monoclinic GaIn3Se2Y4 (space group Pm, No. 6) | HSE06 hybrid DFT | mean atomic volume 24.9 A^3/atom
PbSnSeTe (space group Amm2), -1% biaxial strain in the (010) plane | r2SCAN+rVV10 | mean atomic volume 29.7 A^3/atom